{"compound": "freestanding Hf0.5Zr0.5O2 membrane with (112) faces and 8 cation layers, derived from the tetragonal P42/nmc polymorph", "system": "indexed on a 3.6 × 3.6 × 5.2 Å cell, Hf and Zr in alternate planes, in-plane lattice relaxed, with areas as cut, bare", "method": "r2SCAN+rVV10", "remark": "this method missed its lab check; the film left that phase as it relaxed, and what it became depends on the search", "cation interlayer relaxation Δd_1,2 vs. bulk (counted from the surface inward, top and bottom averaged) [%]": -29.0, "cation interlayer relaxation Δd_2,3 vs. bulk (counted from the surface inward, top and bottom averaged) [%]": 23.2, "cation interlayer relaxation Δd_3,4 vs. bulk (counted from the surface inward, top and bottom averaged) [%]": -18.4, "cation interlayer relaxation Δd_4,5 vs. bulk (counted from the surface inward, top and bottom averaged) [%]": 17.7}
{"compound": "gaseous SbF2⁺", "system": "singlet, cation of: antimony difluoride", "method": "ωB97X-D3(BJ)", "harmonic normal-mode frequency no. 1 of 3 counted from the lowest [1/cm]": 231, "harmonic normal-mode frequency no. 2 of 3 counted from the lowest [1/cm]": 738, "harmonic normal-mode frequency no. 3 of 3 counted from the lowest [1/cm]": 752}
{"compound": "SiHF2* → SiHF* + F* on Rh(211)", "method": "optB88-vdW//rev-vdW-DF2", "remark": "the same calculation in rev-vdW-DF2 missed its lab check; only an estimate, as no saddle converged; further bonds break past the saddle", "reaction barrier measured from the adsorbed reactant [eV]": 0.78}
{"compound": "low-density amorphous InGaZnO4 (5.53 g/cm³)", "system": "O atom (bonded to 2 In, 1 Ga and 1 Zn at 2.02 to 2.13 Å), quenched, defect-free, sample ID 6", "method": "r2SCAN", "remark": "such values missed their lab check; a learned potential made the glass", "NQCC C_Q for ¹⁷O [MHz]": -2.46, "η_Q": 0.37}
{"compound": "amorphous In-Zn mixed oxide with a molar In-to-Zn ratio of 1:3", "system": "Zn atom (bonded to 4 O; 3.31 Å from the defect) at an O vacancy holding one H (charge -1; as H on metal; the missing O was bonded to 3 In and 1 Zn; nearest metals In at 1.7 Å, Zn at 2.0 Å, Zn at 2.2 Å, Zn at 2.7 Å and Zn at 3.0 Å)", "method": "LAK on r2SCAN geometries", "remark": "such values missed their lab check; a learned potential made the glass; it may ionize in a larger cell; metals trap two of the electrons, and in HSE06 such forms are almost never as stable as charge +1", "C_Q(⁶⁷Zn) [MHz]": 16.4}
{"compound": "electron-impact dissociative attachment of RuHCl3 gas forming RuHCl2 and Cl⁻", "method": "r2SCAN-D4//ωB97X-D3(BJ)", "remark": "not checked against measurements; a ground state's spin is unsure", "reaction threshold energy from thermochemistry at 0 K [eV]": -0.92}
{"compound": "α-cristobalite SiO2(101) with 4.9 single silanols per nm²", "system": "etch step (*O)Si(CH3)3 + HF(g) → *OH + SiF(CH3)3(g) (HF breaking the last Si-O back bond), 1.63 nm² cell", "method": "transition-state theory on rev-vdW-DF2//r2SCAN+rVV10", "remark": "r2SCAN+rVV10 missed its lab check on barriers; a lower path may exist", "log₁₀[r(1 Torr, 25 °C)/s⁻¹] for reaction from the gas phase (r per free site)": -10.7, "log₁₀[r(1 Torr, 250 °C)/s⁻¹] for reaction from the gas phase (r per free site)": -5.2, "log₁₀[r(1 Torr, 600 °C)/s⁻¹] for reaction from the gas phase (r per free site)": -2.2, "log₁₀[k(25 °C)/s⁻¹] for reaction from the adsorbed complex": -10.3, "log₁₀[k(250 °C)/s⁻¹] for reaction from the adsorbed complex": -0.3, "log₁₀[k(600 °C)/s⁻¹] for reaction from the adsorbed complex": 5.1}
{"compound": "amorphous Si3N4 with 4.3 NH2 and 4.3 NH per nm²", "system": "reaction Mo(CO)6 → Mo(CO)5* + CO at a full inhibitor layer of benzenethiol (bound by PhSH + NH2* → C6H5S* + NH3; 3.4 per nm²), less one molecule per cell,, 1.16 nm² cell", "method": "ωB97M-V//r2SCAN+rVV10", "remark": "not checked against measurements; an unconfirmed saddle; its edge-sharing tetrahedra may be unusually reactive; one patch of a glass that a learned potential made; the slab has a lower form", "TS energy relative to separated reactants [eV]": 0.94, "activation barrier from the adsorbed state [eV]": 1.47, "TS energy on the inhibited surface relative to that on the uninhibited surface, each at its best site [eV]": 0.38}
{"compound": "the transition state of the gas-phase protolysis SiF4 + HCOOH → SiF3OCHO + HF", "system": "singlet path", "method": "ωB97X-D3(BJ)", "absolute value of the imaginary frequency [1/cm]": 172, "sum of Hirshfeld atomic charges Σq over the fragment from reactant 1 [e]": -0.16}
{"compound": "H2O on Ni/Si-terminated NiSi(111)", "method": "optB88-vdW//rev-vdW-DF2", "remark": "the same calculation in rev-vdW-DF2 missed its lab check on binding energies", "adsorption Gibbs free energy ΔG_ads(T, p) at T = 200 °C and p = 10 Pa, harmonic approximation [eV]": 0.56, "adsorption Gibbs free energy ΔG_ads(T, p) at T = 300 °C and p = 10 Pa, harmonic approximation [eV]": 0.78, "adsorption Gibbs free energy ΔG_ads(T, p) at T = 400 °C and p = 10 Pa, harmonic approximation [eV]": 0.99}
{"compound": "wurtzite Al0.67Sc0.33N(0001) thin-film capacitor with its top and bottom Al(111) electrodes shorted together", "system": "8 cation planes thick, ordered alloy with zigzag chains of the rarer cation, fcc Al strained to fit the film, abrupt single-domain model, with 1/3 F added for each outermost cation at its top interface, polarized away from the top interface", "method": "RPBE on r2SCAN+rVV10 geometries", "remark": "not checked against measurements; an electrode reconstructed", "out-of-plane electric field E_film (negative if opposed to the polarization P) [MV/cm]": -3.8}
{"compound": "gas-phase reaction ZnH(OMe) → Zn(OMe) + H", "method": "r2SCAN-D4//PBE0-D3(BJ)", "ΔH_diss(298 K) of the bond [kJ/mol]": 330.4}
{"compound": "zinc-blende AlAs", "space_group": "F-43m, no. 216", "system": "carbon-for-aluminum substitution, [defect] = 1×10²⁰ cm⁻³, q = -1, ignoring scattering from mobile carriers", "method": "PBEsol (partly with r2SCAN force constants) + T-matrix and Boltzmann transport", "remark": "the same calculation in r2SCAN missed its lab check on dopants that give free carriers; from a small supercell, whose images affect the defect strongly", "mean phonon-defect scattering rate at 0.5 THz (mass perturbation only) [ns⁻¹]": 0.00078, "mean phonon-defect scattering rate at 1 THz (mass perturbation only) [ns⁻¹]": 0.014, "mean phonon-defect scattering rate at 1.5 THz (mass perturbation only) [ns⁻¹]": 0.088, "mean phonon-defect scattering rate at 2 THz (mass perturbation only) [ns⁻¹]": 0.47, "mean phonon-defect scattering rate at 3 THz (mass perturbation only) [ns⁻¹]": 3.9, "mean phonon-defect scattering rate at 4 THz (mass perturbation only) [ns⁻¹]": 4.8}
{"compound": "cobalt atom replacing sulfur in a free-standing 2H-MoS2 monolayer", "method": "HSE06", "remark": "such values missed their lab check", "E(+/0) - E_VBM [eV]": 0.74, "E_CBM - E(+/0) [eV]": 1.48, "position of the +1/0 defect transition level relative to E_vac [eV]": -5.64, "E(0/-) - E_VBM [eV]": 1.85, "E_CBM - E(0/-) [eV]": 0.37, "position of the 0/-1 defect transition level relative to E_vac [eV]": -4.53}
{"compound": "isolated neutral C–Rh atom pair", "system": "lowest-energy state found, separate α and β spatial orbitals", "method": "scalar-relativistic r2SCAN", "expectation value of the S² operator with the atoms 1 Å apart": 0.75, "expectation value of the S² operator with the atoms 1.1 Å apart": 0.75, "expectation value of the S² operator with the atoms 1.2 Å apart": 0.75, "expectation value of the S² operator with the atoms 1.3 Å apart": 0.75, "expectation value of the S² operator with the atoms 1.4 Å apart": 0.75}
{"compound": "a-InGaZnO (In:Ga:Zn = 2:1:1)", "system": "O atom (neighbours Ga at 1.89 Å (which has 4 O), In at 2.11 Å (6 O), Zn at 2.14 Å (4 O), In at 2.25 Å (6 O); 3.95 Å from the defect) at an O vacancy (charge +2; the missing O was bonded to 2 In, 1 Ga and 1 Zn; nearest metals Zn at 2.2 Å, Ga at 2.4 Å, In at 2.4 Å, In at 2.6 Å and Zn at 3.5 Å)", "method": "LAK with a full core hole on r2SCAN geometries", "remark": "such values missed their lab check; a learned potential made the glass", "defect-induced shift of the same atom's O K-edge onset [eV]": 0.20, "centre-of-gravity shift of the O K-edge absorption spectrum with respect to the same atom in the defect-free cell [eV]": 0.04}
{"compound": "D019 MoRh3", "space_group": "P63/mmc", "method": "RPBE + Boltzmann transport", "remark": "the same calculation in r2SCAN missed its lab check", "ρ_a(295 K), phonon-limited [μΩ cm]": 21.1, "c-axis phonon-limited resistivity at 295 K [μΩ cm]": 21.0, "directionally averaged electron-phonon resistivity at 295 K [μΩ cm]": 21.1}
{"compound": "Sc5Re2C7", "space_group": "Cmmm, no. 65", "system": "geometry optimized at the r²SCAN level, axis convention c < a < b", "method": "r2SCAN + Boltzmann transport with a constant relaxation time", "remark": "this method missed its lab check on Hall coefficients for a constant mean free path; a component's sign depends on the scattering that is assumed; so anisotropic that a polycrystal's value can lie far from the mean", "ordinary R_H (B ∥ a, B → 0, 295 K) [×10⁻¹⁰ m³/C]": 8.03, "ordinary R_H (B ∥ b, B → 0, 295 K) [×10⁻¹⁰ m³/C]": 1.32, "low-field ordinary Hall coefficient R_H at 295 K for B ∥ c [×10⁻¹⁰ m³/C]": 19.8, "295 K ordinary Hall coeff. (low field, avg. over directions, − for electrons, + for holes) [×10⁻¹⁰ m³/C]": 9.72}
{"compound": "PtAl", "space_group": "P213, no. 198", "system": "aluminum vacancy defect", "method": "RPBE + transition-state theory with r2SCAN vibrations", "remark": "the same calculation in r2SCAN missed its lab check on diffusion in compounds", "base-10 logarithm of the defect diffusivity in cm²/s at 300 °C": -10.3}
{"compound": "amorphous CaMgSi2O6", "system": "reaction Si-O + H2O → Si-OH + H-O of one molecule with one Si-O bond, lowest found in a search over such bonds", "method": "PBE0-D3(BJ) on r2SCAN+rVV10 geometries", "remark": "the same calculation in r2SCAN+rVV10 missed its lab check on reaction energies; a learned potential made the glass; the search is unsure in glasses with a metal", "ΔE_rxn (vs. free molecule + empty glass, negative = favourable) [eV]": -1.01}
{"compound": "isolated Mo adatom at an Mg-alloyed close-packed step edge on Mo(110) (Mg in alternate edge sites)", "method": "transition-state theory on PBEsol with r2SCAN+rVV10's prefactor", "remark": "the same calculation in r2SCAN+rVV10 missed its lab check on barriers; the adatom is metastable, as it's lower once it enters or rearranges the surface; the added element's arrangement is assumed", "k_hop,down per path (T = 25 °C) [s⁻¹]": 5.9e-29, "k_hop,down per path (T = 100 °C) [s⁻¹]": 1.2e-20, "k_hop,down per path (T = 250 °C) [s⁻¹]": 3.4e-11, "k_hop,down per path (T = 400 °C) [s⁻¹]": 6e-06}
{"compound": "macedonite (PbTiO3)", "system": "magnesium-for-lead substitution", "method": "DD-RSH-CAM", "sole stable charge state [e]": 0.00}
{"compound": "bixbyite In2O3", "system": "lithium-for-indium substitution, In site surrounded by 6 O atoms averaging 2.19 Å away, m_tot(q = -1) = 1 μB, m_tot(q = -2) = 0 μB", "method": "HISS", "remark": "one charge is never the lowest (negative U); such values missed their lab check", "vertical emission energy for radiative capture of an electron by the defect in charge state -1 [eV]": 0.31, "vertical excitation energy from the defect level to the CBM, initial charge state -2 [eV]": 2.91}
{"compound": "amorphous HfO2 with 6.7 OH groups/nm²", "system": "C atom (in C11H24HfN3; bonded to H, 2 C and Hf; one of 5 alike) of reacted HfCp(NMe2)3 (split into C9H17HfN2 (on O) and C2H7N (with H from the slab, with no bond to the surface)), surface concentration Γ = 0.84 nm⁻²", "method": "r2SCAN ΔSCF on r2SCAN+rVV10 geometries", "remark": "its lab check passed, but had no case like this; one small patch, and a learned potential made the glass; other products may be lower", "C 1s binding energy (referenced to the vacuum level of the adsorbate-free surface, calibrated to one measured line) [eV]": 288.27}
{"compound": "Ta(NtBu)(NEt2)3 adsorbed on bare W(110)", "system": "non-dissociative adsorption, θ = 0.67 nm⁻²", "method": "r2SCAN+rVV10", "remark": "this method missed its lab check", "E_ad (negative values indicate attraction to the surface) [eV]": -3.19}
{"compound": "gas-phase proton-transfer reaction TaF5 + N2H4 → Ta(NH2NH)F4 + HF", "method": "transition-state theory with Eckart tunneling on CCSD(T)//ωB97X-D3(BJ)", "remark": "the same calculation in ωB97M-V missed its lab check on rates; the pair may be trapped as a complex; its basis overbinds saddles with such heavy atoms, so the barrier is probably too low", "log10 k at 100 °C (high-pressure limit, k in cm³ molecule⁻¹ s⁻¹)": -17.0, "log10 k at 200 °C (high-pressure limit, k in cm³ molecule⁻¹ s⁻¹)": -16.4, "log10 k at 300 °C (high-pressure limit, k in cm³ molecule⁻¹ s⁻¹)": -16.0, "log10 k at 400 °C (high-pressure limit, k in cm³ molecule⁻¹ s⁻¹)": -15.7}
{"compound": "pristine Co(0001)", "system": "surface Co atom (bonded to 9 Co, and to 2 Si of the adsorbate; 0.1 Å above the adsorbate-free surface's top heavy atom) beside reacted Si2H6 (split into H4Si2 (on Co) and 2 × H (on Co)), surface concentration Γ = 1.19 nm⁻²", "method": "r2SCAN+rVV10", "remark": "other products may be lower", "minimum Co–Co bond length [Å]": 2.44, "maximum bond distance r_max(Co–Co) [Å]": 2.59, "smallest r(Co–Si) to the adsorbed species [Å]": 2.28, "d_max(Co–Si) to the adsorbate [Å]": 2.29}
{"compound": "an isolated pair of neutral Fe and Ir atoms", "system": "lowest electronic state found, relative to the separate atoms", "method": "scalar-relativistic MP2", "remark": "not checked against measurements", "interatomic potential at 0.3 Å [eV]": 10922.6, "interatomic potential at 0.35 Å [eV]": 7224.6, "interatomic potential at 0.9 Å [eV]": 234.0}
{"compound": "Re at an Ta site in a-Ta36Si14N50", "system": "site-averaged", "method": "RPBE on r2SCAN geometries", "remark": "not checked against measurements; a learned potential made the glass; only 1 site gave a value; sites were chosen for an easy hop of the host's atom", "vacancy binding energy, E_b, with a neighbouring Ta vacancy (positive if attractive) [eV]": -1.06}
{"compound": "MoO2Br + SiBrCl3 abstraction channel of the gas-phase MoO2Br2 + SiCl3 reaction", "method": "ωB97M-V//ωB97X-D3(BJ)", "remark": "this method missed its lab check on activation energies", "298 K activation enthalpy for the doublet channel measured from the separated-reactant asymptote [kJ/mol]": -15.3}
{"compound": "individual Cu ad-atom on Cu(111) whose topmost layer has one in four atoms replaced by In", "method": "r2SCAN+rVV10", "remark": "not checked against measurements; the added element's arrangement is assumed", "activation energy for adatom hopping along the easiest direction [eV]": 0.490, "exchange diffusion barrier with a surface atom [eV]": 0.859}
{"compound": "the gas-phase reaction Ti(NMe2)4 → Ti(NMe2)3 + NMe2", "method": "PBE0-D3(BJ)", "Ti-N bond distance to the departing ligand in the reactant complex [Å]": 1.903, "total Wiberg-Mayer bond order to the dissociating ligand": 0.95, "relaxed force constant (1/compliance constant) of the scissile bond [N/m]": 297, "Bader charge of the leaving ligand in the reactant [e]": -0.53, "unrelaxed electronic dissociation energy [kJ/mol]": 358}